{"compound": "freestanding anatase-phase (I41/amd) TiO2 nanosheet with (100) faces and 8 cation layers", "system": "2×1 cell, with 2 × (O replaced by 2 F) on each face per 72 Å² cell", "method": "r2SCAN on r2SCAN+rVV10 geometries", "remark": "not checked against measurements; these methods wrongly put other TiO2 phases below rutile", "energy relative to the bulk rutile (P42/mnm) phase and free HF and H2O at 0 K [meV per cation]": -34.6, "excess energy of the underlying bulk polymorph over bulk rutile (P42/mnm) [meV per cation]": -42.5}